Computed values

Calculations on C8H10Br3NO8Pb in P-1 with r2SCAN+rVV10 yield a m*_DOS (electrons) of 3.7 m_0, a N_C (300 K) of 1.8e+20 cm^-3, an energy separation between the two lowest conduction bands of 0.00 eV, a hole eff. mass of 6.4 m_0, a m_dh* of 6.4 m_0 and a valence-band effective DOS at 300 K of 4e+20 cm^-3.
Calculations on BaBe2(BO3)2 in Fddd with DFT-r2SCAN yield a m*_DOS (electrons) of 0.53 m_0, a N_C (300 K) of 9.8e+18 cm^-3, an energy separation between the two lowest conduction bands of 0.02 eV, a hole eff. mass of 2.4 m_0, a m_dh* of 3.7 m_0 and a valence-band effective DOS at 300 K of 1.8e+20 cm^-3.
Calculations on C12H25Cl3CuN4 in R3 with r2SCAN+rVV10 yield a m*_DOS (electrons) of 8.5 m_0, a N_C (300 K) of 6.2e+20 cm^-3, a separation between the lowest conduction band and the next one of the same spin of 3.17 eV, an energy separation to the opposite-spin conduction band minimum of 3.20 eV, a hole eff. mass of 4.5 m_0 and a m_dh* of 7.3 m_0.
With r2SCAN+rVV10, we obtain for K2B2Se7 in C2/c a m*_DOS (electrons) of 2.1 m_0, a N_C (300 K) of 7.4e+19 cm^-3, an energy separation between the two lowest conduction bands of 0.12 eV, a hole eff. mass of 1.7 m_0, a m_dh* of 2.0 m_0 and a valence-band effective DOS at 300 K of 7.2e+19 cm^-3.
Calculations on C15H11BrO3S in P-1 with r2SCAN+rVV10 yield a m*_DOS (electrons) of 11 m_0, a N_C (300 K) of 9.6e+20 cm^-3, an energy separation between the two lowest conduction bands of 0.00 eV, a hole eff. mass of 19 m_0, a m_dh* of 12 m_0 and a valence-band effective DOS at 300 K of 1e+21 cm^-3.
With r2SCAN+rVV10, we obtain for Rb2Li2P2S6 in C2/m a m*_DOS (electrons) of 1.2 m_0, a N_C (300 K) of 3.4e+19 cm^-3, an energy separation between the two lowest conduction bands of 0.54 eV, a hole eff. mass of 1.3 m_0, a m_dh* of 2.4 m_0 and a valence-band effective DOS at 300 K of 9.2e+19 cm^-3.
Calculations on CsAgZnCl5 in C2/c with r2SCAN+rVV10 yield a m*_DOS (electrons) of 4.6 m_0, a N_C (300 K) of 2.4e+20 cm^-3, a separation between the lowest conduction band and the next one of the same spin of 4.34 eV, a hole eff. mass of 1.3 m_0, a m_dh* of 4.2 m_0 and a valence-band effective DOS at 300 K of 2.2e+20 cm^-3.
With r2SCAN+rVV10, we obtain for TlOsHCl6 in Cm a m*_DOS (electrons) of 9.8 m_0, a N_C (300 K) of 7.7e+20 cm^-3, a separation between the lowest conduction band and the next one of the same spin of 0.11 eV, a hole eff. mass of 4.5 m_0, a m_dh* of 4.7 m_0 and a valence-band effective DOS at 300 K of 2.5e+20 cm^-3.
With r2SCAN+rVV10, we obtain for TlHg3As2Cl3 in Pbcm a m*_DOS (electrons) of 0.55 m_0, a N_C (300 K) of 1e+19 cm^-3, an energy separation between the two lowest conduction bands of 0.69 eV, a hole eff. mass of 0.40 m_0, a m_dh* of 0.48 m_0 and a valence-band effective DOS at 300 K of 8.3e+18 cm^-3.
Calculations on C13H15N2O5PS in P-1 with r2SCAN+rVV10 yield a m*_DOS (electrons) of 10 m_0, a N_C (300 K) of 8.4e+20 cm^-3, an energy separation between the two lowest conduction bands of 0.07 eV, a hole eff. mass of 5.7 m_0, a m_dh* of 7.5 m_0 and a valence-band effective DOS at 300 K of 5.1e+20 cm^-3.
Calculations on C28H20N4O10 in P-1 with r2SCAN+rVV10 yield a m*_DOS (electrons) of 9.8 m_0, a N_C (300 K) of 7.8e+20 cm^-3, an energy separation between the two lowest conduction bands of 0.95 eV, a hole eff. mass of 20 m_0, a m_dh* of 14 m_0 and a valence-band effective DOS at 300 K of 1.3e+21 cm^-3.
Calculations on C18H12Cl2N2O in P-1 with r2SCAN+rVV10 yield a m*_DOS (electrons) of 5.2 m_0, a N_C (300 K) of 3e+20 cm^-3, an energy separation between the two lowest conduction bands of 0.18 eV, a hole eff. mass of 12 m_0, a m_dh* of 8.6 m_0 and a valence-band effective DOS at 300 K of 6.4e+20 cm^-3.
With r2SCAN+rVV10, we obtain for Tl2Mg3Br8 in C2/m a m*_DOS (electrons) of 3.2 m_0, a N_C (300 K) of 1.4e+20 cm^-3, an energy separation between the two lowest conduction bands of 0.09 eV, a hole eff. mass of 1.0 m_0, a m_dh* of 1.9 m_0 and a valence-band effective DOS at 300 K of 6.5e+19 cm^-3.
With r2SCAN+U, we obtain for MnSO4 in Pnma a m*_DOS (electrons) of 0.59 m_0, a N_C (300 K) of 1.1e+19 cm^-3, a separation between the lowest conduction band and the next one of the same spin of 0.33 eV, a hole eff. mass of 3.8 m_0, a m_dh* of 3.6 m_0 and a valence-band effective DOS at 300 K of 1.7e+20 cm^-3.
With DFT-r2SCAN, we obtain for KV5Se8 in Cm a m*_DOS (electrons) of 1.9 m_0, a N_C (300 K) of 6.4e+19 cm^-3, a separation between the lowest conduction band and the next one of the same spin of 0.08 eV, an energy separation to the opposite-spin conduction band minimum of 0.49 eV, a hole eff. mass of 7.4 m_0 and a m_dh* of 6.3 m_0.
With r2SCAN+U, we obtain for CsTiF4 in P4/nmm a m*_DOS (electrons) of 25 m_0, a N_C (300 K) of 3.1e+21 cm^-3, a separation between the lowest conduction band and the next one of the same spin of 0.00 eV, a hole eff. mass of 16 m_0, a m_dh* of 15 m_0 and a valence-band effective DOS at 300 K of 1.5e+21 cm^-3.
With r2SCAN+U, we obtain for CuFe(PO4)2 in R3 a m*_DOS (electrons) of 7.5 m_0, a N_C (300 K) of 5.1e+20 cm^-3, a separation between the lowest conduction band and the next one of the same spin of 0.00 eV, an energy separation to the opposite-spin conduction band minimum of 0.08 eV, a hole eff. mass of 3.3 m_0 and a m_dh* of 5.6 m_0.
With r2SCAN+rVV10, we obtain for vacancy-ordered double perovskite thallium zirconium chloride in Fm-3m a m*_DOS (electrons) of 4.8 m_0, a N_C (300 K) of 2.6e+20 cm^-3, an energy separation between the two lowest conduction bands of 0.00 eV, a hole eff. mass of 1.6 m_0, a m_dh* of 8.6 m_0 and a valence-band effective DOS at 300 K of 6.4e+20 cm^-3.
With DFT-r2SCAN, we obtain for LaInO3 (lanthanum indate) in P6_3/mmc a m*_DOS (electrons) of 0.41 m_0, a N_C (300 K) of 6.5e+18 cm^-3, an energy separation between the two lowest conduction bands of 0.67 eV, a hole eff. mass of 3.1 m_0, a m_dh* of 16 m_0 and a valence-band effective DOS at 300 K of 1.6e+21 cm^-3.
Calculations on Sr2MnF6 in P4_2/mnm with r2SCAN+U yield a m*_DOS (electrons) of 0.35 m_0, a N_C (300 K) of 5.2e+18 cm^-3, a separation between the lowest conduction band and the next one of the same spin of 1.10 eV, an energy separation to the opposite-spin conduction band minimum of 0.27 eV, a hole eff. mass of 14 m_0 and a m_dh* of 13 m_0.
Calculations on Pm2Be2GeO7 in P-421m with DFT-r2SCAN yield a m*_DOS (electrons) of 0.53 m_0, a N_C (300 K) of 9.6e+18 cm^-3, an energy separation between the two lowest conduction bands of 0.60 eV, a hole eff. mass of 16 m_0, a m_dh* of 18 m_0 and a valence-band effective DOS at 300 K of 1.9e+21 cm^-3.
Calculations on Sr2Zn2O2TeS in P3m1 with DFT-r2SCAN yield a m*_DOS (electrons) of 0.32 m_0, a N_C (300 K) of 4.5e+18 cm^-3, an energy separation between the two lowest conduction bands of 1.72 eV, a hole eff. mass of 0.64 m_0, a m_dh* of 2.1 m_0 and a valence-band effective DOS at 300 K of 7.4e+19 cm^-3.
With r2SCAN+rVV10, we obtain for Tl2TeAt4 in I4/mmm a m*_DOS (electrons) of 1.2 m_0, a N_C (300 K) of 3.3e+19 cm^-3, an energy separation between the two lowest conduction bands of 1.34 eV, a hole eff. mass of 1.6 m_0, a m_dh* of 1.5 m_0 and a valence-band effective DOS at 300 K of 4.5e+19 cm^-3.
With r2SCAN+rVV10, we obtain for C9H9NO3S in P-1 a m*_DOS (electrons) of 7.3 m_0, a N_C (300 K) of 5e+20 cm^-3, an energy separation between the two lowest conduction bands of 0.45 eV, a hole eff. mass of 13 m_0, a m_dh* of 10 m_0 and a valence-band effective DOS at 300 K of 8.3e+20 cm^-3.
Calculations on AgZnF6 in P-31c with DFT-r2SCAN yield a m*_DOS (electrons) of 6.9 m_0, a N_C (300 K) of 4.6e+20 cm^-3, a separation between the lowest conduction band and the next one of the same spin of 0.00 eV, a hole eff. mass of 2.6 m_0, a m_dh* of 3.3 m_0 and a valence-band effective DOS at 300 K of 1.5e+20 cm^-3.
Calculations on Cs4RbK3H8 in R-3m with r2SCAN+rVV10 yield a m*_DOS (electrons) of 0.67 m_0, a N_C (300 K) of 1.4e+19 cm^-3, an energy separation between the two lowest conduction bands of 0.02 eV, a hole eff. mass of 1.0 m_0, a m_dh* of 1.2 m_0 and a valence-band effective DOS at 300 K of 3.3e+19 cm^-3.
With r2SCAN+rVV10, we obtain for C2H9GaN2 in Cc a m*_DOS (electrons) of 4.0 m_0, a N_C (300 K) of 2e+20 cm^-3, an energy separation between the two lowest conduction bands of 0.15 eV, a hole eff. mass of 1.9 m_0, a m_dh* of 4.2 m_0 and a valence-band effective DOS at 300 K of 2.1e+20 cm^-3.
Calculations on Cs6Br5Cl in C2/m with r2SCAN+rVV10 yield a m*_DOS (electrons) of 0.39 m_0, a N_C (300 K) of 6e+18 cm^-3, an energy separation between the two lowest conduction bands of 1.15 eV, a hole eff. mass of 4.8 m_0, a m_dh* of 16 m_0 and a valence-band effective DOS at 300 K of 1.6e+21 cm^-3.
Calculations on MnFe(PO4)2 in Pmn2_1 with r2SCAN+U yield a m*_DOS (electrons) of 2.3 m_0, a N_C (300 K) of 8.5e+19 cm^-3, a separation between the lowest conduction band and the next one of the same spin of 0.50 eV, a hole eff. mass of 1.7 m_0, a m_dh* of 6.7 m_0 and a valence-band effective DOS at 300 K of 4.4e+20 cm^-3.
Calculations on ZnMo2O4 in Fd-3m with r2SCAN+U yield a m*_DOS (electrons) of 0.50 m_0, a N_C (300 K) of 8.9e+18 cm^-3, a separation between the lowest conduction band and the next one of the same spin of 0.60 eV, a hole eff. mass of 2.6 m_0, a m_dh* of 2.4 m_0 and a valence-band effective DOS at 300 K of 9.4e+19 cm^-3.
Calculations on C18H20Cl6N2O2Pt in P-1 with r2SCAN+rVV10 yield a m*_DOS (electrons) of 4.0 m_0, a N_C (300 K) of 2e+20 cm^-3, an energy separation between the two lowest conduction bands of 0.02 eV, a hole eff. mass of 9.8 m_0, a m_dh* of 9.7 m_0 and a valence-band effective DOS at 300 K of 7.6e+20 cm^-3.
Calculations on Ra2MnTaO6 in I4/mmm with r2SCAN+U yield a m*_DOS (electrons) of 2.1 m_0, a N_C (300 K) of 7.6e+19 cm^-3, a separation between the lowest conduction band and the next one of the same spin of 1.72 eV, a hole eff. mass of 0.89 m_0, a m_dh* of 2.3 m_0 and a valence-band effective DOS at 300 K of 8.8e+19 cm^-3.